Simulation summary

La-Au-Al compound LaAu6Al (No. 123) / r²SCAN / 5d-projected electron count per La site in the occupied bands 2.1 / La 5d-band center vs. E_F (occupied states) -2.90 eV / 4f-projected electron count per La site in the occupied bands 0.2 / La 4f-band center vs. E_F (occupied states) -2.45 eV / 5d-projected electron count per Au site in the occupied bands 9.7 / Au 5d-band center vs. E_F (occupied states) -4.74 eV
double perovskite Sr2YBiO6 / r2SCAN shifted to the HSE06 gap / static refractive index n(0) 1.97 / high-frequency dielectric constant 3.89 / n at 589 nm 2.02 / double refraction at long wavelengths 0.013 / birefringence Δn at 589 nm 0.013 / Abbe no. 26
Ti6PtAs2 (P-62m) / r²SCAN / distance between the nearest titanium and platinum atoms 2.52 angstrom / distance between the nearest titanium and arsenic atoms 2.62 angstrom
Sr-Ca-Ga compound Sr2CaGa2 (No. 166) / r²SCAN / imaginary part of the dielectric constant due to interband transitions at 0.5 eV 30 / imaginary part of the dielectric constant due to interband transitions at 0.75 eV 21 / imaginary part of the dielectric constant due to interband transitions at 1 eV 15 / imaginary part of the dielectric constant due to interband transitions at 1.25 eV 24 / imaginary part of the dielectric constant due to interband transitions at 1.5 eV 26 / imaginary part of the dielectric constant due to interband transitions at 2 eV 14
Pd-Cu-Zn compound PdCuZn2 (No. 225) / r²SCAN / Re ε_r at 633 nm wavelength -14 / imaginary permittivity ε″ at 633 nm 1.6
FeCo4Pt3 (Immm) / r²SCAN / Fe atomic magnetic moment μ(Fe) 3.34 Bohr magnetons
CaRhAl4Si2 (P4/mmm) / r²SCAN / minimum Si–Si interatomic distance 2.36 angstrom / distance between the nearest rhodium and aluminum atoms 2.50 angstrom / distance between the nearest calcium and silicon atoms 3.14 angstrom
Tl2CeSe2Cl2 (No. 139) / r2SCAN+rVV10 / VB1–VB2 splitting 0.94 eV